First-principles data

We ran HSE06 on r2SCAN geometries on a Ga atom (bonded to 4 O; 2.82 Å from the defect) at an O vacancy (charge +2; the missing O was bonded to 1 In and 2 Zn; nearest metals In at 2.2 Å, Zn at 2.4 Å, Zn at 2.5 Å, Ga at 2.7 Å and Ga at 2.8 Å) in am-InGaZnO$_4$ (remark: such values missed their lab check; a learned potential made the glass) and found that its ⁷¹Ga C_Q is 17.5 MHz.